Calculations on orthorhombic TiHfO4(010) (space group P2_12_12) (5.1 Å film) with HSEsol yield a calculated band gap of 4.6 eV. Experimentally, TiHfO4 (orthorhombic, Pbcn) has an optical gap of 3.42 eV (nanostructure, nanocrystalline sputtered film, allowed indirect transition, optical transmission).
Calculations on monoclinic ZrO2(100) (space group C2/m) (19.0 Å film) with DFT-PBEsol yield a surface energy of 0.9 J/m2. Experimentally, ZrO2 (monoclinic, P21/c) has a mean surface energy of 1.9 J/m² (surface enthalpy, derived from experimental data).
Calculations on the neutral point defect V_S (next to 3 Nb) in trigonal WNbS2Se2 (space group P3m1) (24-atom cell) with vdW-DF-cx yield a density of states within about 0.4 eV of the Fermi level of 0.302 states/eV per atom.
With PET-MAD-S 1.6 (machine-learned potential), we obtain for a neutral As vacancy in Mo6InAs (space group Pm-3) (32-atom cell, from the pure elements) a formation energy of 3.5 eV.
With DFT-PBEsol, we obtain for the neutral point defect V_Al in monoclinic AlCo (space group C2/m) (36-atom cell) a density of states within about 0.4 eV of the Fermi level of 0.807 states/eV per atom, a spin polarisation near the Fermi level of -19.52 %, a net spin moment of the cell of 8.876 μB and a largest spin moment on one atom of 0.764 μB.
With LAK, we obtain for the point defect Te_Sb in tetragonal AlInSb2 (space group P-4m2) (1 in 16) (remark: doubtful: it includes the strain energy of another functional's geometry) a substitution energy of 0.6 eV.
Calculations on a sheet of GeBr2 with DFT (r2SCAN) yield an electron affinity of 3.9 eV.
Calculations on trigonal TiO2 (space group P3_221) with hybrid DFT (HSE06) yield a calculated smallest direct gap of 5.161 eV. In the lab, TiO2 (anatase, I41/amd) shows a smallest direct gap of 3.5 eV.
Calculations on trigonal Ga5InN6 (space group P3m1) with DFT (LDA) yield a lattice constant a of 3.208 Å and a lattice constant c of 15.79 Å.
With PBE+D3(BJ), we obtain for α-Ga2O3(0001) (space group R-3c) (9.1 Å film) an ionization energy of 7.1 eV.
Calculations on orthorhombic Sn2S3Se (space group Imm2) with DFT (LDA) yield a calculated widest gap near the Fermi level of 0.486 eV and a calculated gap between filled and empty levels of 0.486 eV.
With DFT-PBE, we obtain for rhombohedral perovskite AlPrO3 a net magnetic moment of 0.4 μB/atom.
Calculations on a two-dimensional crystal of monoclinic Mg2ClBr3 (space group P2/m) (1 layer) with HSE06@PBE yield a calculated band gap of 6.1 eV.
With DFT-PBEsol, we obtain for cubic In3GaN4 (space group P-43m) a lattice constant a of 4.856 Å.
Calculations on tetragonal Al4CuRu(100) (space group I422) (12.0 Å film) with DFT-PBE yield a density of states within about 0.2 eV of the Fermi level of 0.512 states/eV per atom.
Calculations on beta-NiAs2(100) (9.3 Å film) with DFT (LDA) yield a work function of 5.0 eV.